Q: What does GGA-PBEsol give for Zr substituting for Ta in TaNb5As2P4 [P1] (1 in 4)?
A: The substitutional energy is -0.46 eV.

Q: What does LDA give for a platinum dopant on a rhodium site in rhombohedral Sr-Rh-Zn-In compound SrRhZnIn [No. 160] (on 1 of 8 sublattice sites) (remark: doubtful: it includes the strain energy of another functional's geometry)?
A: The substitutional energy is -0.79 eV.

Q: What does LDA give for F substituting for Cl (site 2 of 3) in La2H2Cl3I [P3m1] (1 in 12) (remark: doubtful: it includes the strain energy of another functional's geometry)?
A: The substitutional energy is -1.63 eV.

Task: estimate the OFR2 result for an arsenic dopant on a sulfur site (4-fold site) in monoclinic scandium manganese sulfide (Sc2MnS4) [No. 12] (on 1 of 16 sublattice sites) (remark: doubtful: it includes the strain energy of another functional's geometry).
Answer: substitutional energy 2.63 eV

Q: What does r²SCAN give for Ge substituting for Al in AgCuAl2S4 [I-42m] (1 in 8)?
A: The substitutional energy is 3.09 eV.

Q: What does r²SCAN give for Si substituting for As (next to 1 As) in InAlAs2 [Amm2] (1 in 18) (remark: doubtful: it includes the strain energy of another functional's geometry)?
A: The substitutional energy is 0.42 eV.

Task: estimate the GGA-PBEsol result for a zinc dopant on a copper site in orthorhombic thallium copper hafnium selenide (TlCuHfSe3) [No. 63] (on 1 of 6 sublattice sites).
Answer: substitutional energy 0.15 eV

Task: estimate the MS1 result for an iridium dopant on a platinum site (site 2 of 2) in tetragonal Fe1 Ga2 Mn1 Pt2 Ti2 [No. 115] (on 1 of 8 sublattice sites) (remark: doubtful: it includes the strain energy of another functional's geometry).
Answer: substitutional energy 0.02 eV

Q: What does SG4 give for a silicon dopant on a gallium site (3-fold site) in hexagonal Ba-Sr-In-Ga compound Ba4SrInGa5 [No. 187] (on 1 of 20 sublattice sites) (remark: doubtful: it includes the strain energy of another functional's geometry)?
A: The substitutional energy is 0.14 eV.

Q: What does WC give for a lithium dopant on a copper site (site 1 of 4) in ζ-Cu10Sn3 [No. 176] (on 1 of 20 sublattice sites) (remark: doubtful: it includes the strain energy of another functional's geometry)?
A: The substitutional energy is -0.72 eV.

Task: estimate the MACE-MPA-0 (machine-learned potential) result for an iron dopant on a cobalt site (site 1 of 2) in orthorhombic yttrium cobalt silicide (Y5Co2Si) [No. 69] (on 1 of 8 sublattice sites).
Answer: substitutional energy 0.45 eV

Task: estimate the AM05 result for I substituting for Te in AgCuGa2Se2Te2 [C2] (1 in 10) (remark: doubtful: it includes the strain energy of another functional's geometry).
Answer: substitutional energy 0.62 eV